Relaxed structures from a DFT study of the aqueous cleavage of the Ge-O bond of Ge(OH)-OGeOH (a cluster model of GeO) by HF; 3 further explicit waters

They can include metastable forms and fragments. Learned potentials proposed many of the starting structures.

The reactants' complex (1 F, 2 Ge, 9 H and 6 O atoms, singlet), relaxed in B3LYP-D4 in a continuum of water:
18
pbc="F F F"
O 1.329 -0.155 -1.736
Ge 2.316 0.929 -0.644
O 1.006 2.147 -0.258
Ge 0.079 2.74 1.165
O 0.491 1.276 2.243
F -2.462 -0.281 0.136
O -0.637 -1.05 1.439
O -1.291 0.545 -2.164
O 0.824 -2.465 -0.318
H 0.387 0.132 -1.882
H 0.144 1.385 3.145
H -1.642 -0.633 0.727
H -0.133 -0.241 1.721
H -0.039 -1.585 0.848
H -1.766 0.288 -1.342
H -1.349 1.512 -2.191
H 1.659 -2.832 0.013
H 1.087 -1.713 -0.902

The products' complex (1 F, 2 Ge, 9 H and 6 O atoms, singlet), relaxed in B3LYP-D4 in a continuum of water:
18
pbc="F F F"
O -1.854 2.354 -0.133
Ge -3.208 2.64 1.108
O -3.507 0.9 1.479
Ge -0.858 -1.246 -0.912
O 0.254 -2.39 0.064
F -2.256 -1.242 0.354
O -0.133 0.391 0.112
O 2.852 -1.868 -0.615
O 2.391 0.814 -0.542
H -1.508 3.184 -0.503
H 0.184 -2.268 1.026
H -2.988 0.205 1.012
H -0.73 1.193 0.003
H 0.805 0.639 -0.161
H 1.939 -2.133 -0.333
H 3.442 -2.201 0.078
H 2.664 -0.139 -0.598
H 2.511 1.167 -1.438

An intermediate (1 F, 2 Ge, 9 H and 6 O atoms, singlet), relaxed in B3LYP-D4 in a continuum of water:
18
pbc="F F F"
O -1.758 1.647 0.851
Ge -0.663 2.977 1.606
O 0.832 1.993 1.565
Ge 1.475 0.261 1.492
O -0.363 -0.569 1.488
F -0.539 -2.577 0.194
O -0.701 1.197 -1.649
O 1.504 -2.242 -1.335
O 1.529 0.275 -0.571
H -2.703 1.876 0.857
H -1.048 0.091 1.213
H -0.467 -1.473 0.904
H -1.217 1.329 -0.819
H -1.158 0.488 -2.128
H 2.243 -2.772 -1
H 0.721 -2.47 -0.751
H 0.695 0.64 -1.007
H 1.618 -0.672 -0.911

An intermediate (1 F, 2 Ge, 9 H and 6 O atoms, singlet), relaxed in B3LYP-D4 in a continuum of water:
18
pbc="F F F"
O 1.552 1.407 2.069
Ge 2.14 1.567 0.309
O 0.517 1.432 -0.454
Ge -1.245 1.676 0.177
O -1.505 -0.342 0.588
F -1.988 1.366 -1.501
O -0.69 -1.972 -1.332
O -0.035 -0.697 2.759
O 0.748 -0.109 -2.698
H 2.285 1.51 2.699
H -1.204 -0.968 -0.143
H -0.982 -0.581 1.412
H -1.435 -2.304 -1.857
H -0.191 -1.364 -1.938
H 0.592 0.045 2.558
H 0.51 -1.498 2.752
H 0.284 0.295 -3.447
H 0.649 0.536 -1.952

An intermediate (1 F, 2 Ge, 9 H and 6 O atoms, singlet), relaxed in B3LYP-D4 in a continuum of water:
18
pbc="F F F"
O 2.122 1.16 1.538
Ge 2.903 -0.395 0.868
O 1.363 -0.978 0.183
Ge 0.899 -2.333 -1.027
O -0.084 -1.017 -2.067
F -0.642 -2.82 0.026
O 0.183 2.426 0.153
O -1.423 0.652 -0.829
O -2.199 -0.949 1.067
H 2.764 1.728 1.995
H -0.541 -1.409 -2.829
H -1.624 -1.699 0.769
H 0.617 2.941 -0.544
H 0.92 1.984 0.655
H -0.847 -0.058 -1.404
H -0.778 1.35 -0.456
H -1.772 0.115 -0.04
H -1.861 -0.699 1.941

An intermediate (1 F, 2 Ge, 9 H and 6 O atoms, singlet), relaxed in B3LYP-D4 in a continuum of water:
18
pbc="F F F"
O 1.759 0.813 0.283
Ge 1.737 -0.427 1.857
O 1.509 -1.875 0.893
Ge 1.079 -2.498 -0.856
O 0.75 -0.696 -1.513
F -0.749 -2.731 -0.363
O 0.004 2.726 0.413
O -1.495 0.813 -0.765
O -2.062 -1.029 1.247
H 1.411 0.3 -0.534
H 1.02 -0.613 -2.442
H -1.56 -1.705 0.736
H 0.138 3.477 -0.186
H 1.185 1.646 0.373
H -0.75 0.284 -1.135
H -0.648 2.128 -0.048
H -1.796 0.26 -0.007
H -1.533 -0.873 2.045

An intermediate (1 F, 2 Ge, 9 H and 6 O atoms, singlet), relaxed in B3LYP-D4 in a continuum of water:
18
pbc="F F F"
O -1.04 -2.824 0.551
Ge 0.733 -2.598 0.368
O 0.625 -1.036 -0.718
Ge -0.79 -0.115 -1.817
O -1.992 -0.48 -0.38
F -1.178 -1.711 -2.706
O 2.707 0.529 -0.55
O -0.826 0.628 1.836
O 1.186 2.235 0.908
H -1.57 -2.053 0.219
H -2.898 -0.195 -0.577
H 2.214 1.229 -0.044
H 2.953 0.942 -1.391
H 1.483 -0.494 -0.722
H -1.327 0.247 1.072
H -1.485 1.103 2.364
H 0.431 1.68 1.234
H 0.774 2.914 0.353

An intermediate (1 F, 2 Ge, 9 H and 6 O atoms, singlet), relaxed in B3LYP-D4 in a continuum of water:
18
pbc="F F F"
O -2.687 1.251 1.103
Ge -2.479 -0.548 1.037
O -1.249 -0.667 -0.345
Ge -0.438 0.483 -1.654
O -0.774 2.038 -0.622
F -0.553 -2.918 -0.701
O 1.428 0.279 -0.709
O 0.927 1.719 1.509
O 2.081 -2.291 -0.641
H -2.078 1.715 0.476
H -0.885 -1.917 -0.545
H 1.392 0.666 0.209
H 1.727 -0.678 -0.635
H 0.214 2.03 0.903
H 0.464 1.25 2.221
H -0.757 2.841 -1.167
H 1.172 -2.669 -0.626
H 2.494 -2.586 0.186
